We ran LDA on CsRbCd2P2 [P4mm] (-0.8% (001) biaxial strain) and found that its elastic strain energy is 0.804 meV per atom and its mean biaxial stress (tension positive) is -0.566 GPa.

We ran optB88-vdW on LaNb2Al4 [I4/mmm] and found that its density of states N(E) averaged over approximately E_F ± 0.2 eV is 0.852 states/eV per atom.

We ran PBEsol on Li2AuCu3 [P4/mmm] and found that its density of states N(E) averaged over approximately E_F ± 0.2 eV is 0.305 states/eV per atom.

When Na2CdPbO4 [I-42m] is calculated with PBEsol, the effective mass of electrons is 0.26 mₑ.

When Lu3InC2F4 [Cm] is calculated with LC-ωPBE, the calculated minimum vertical band gap is 7.053 eV.

When InAl3As2SbP [Pm] is calculated with PBEsol, the formation enthalpy is -0.28 eV/atom.

When NiCu3 [Pm-3m] is calculated with PBEsol, the electron-phonon coupling constant λ is 0.098 and the electronic mean free path at room temperature is 28.55 nm.

When Fe2RuAl3 [P4/mmm] is calculated with HSE06 (remark: doubtful: it relaxed to a cell whose proportions differ from the given one's by over 8%), the average volume per atom is 13.3 A^3/atom.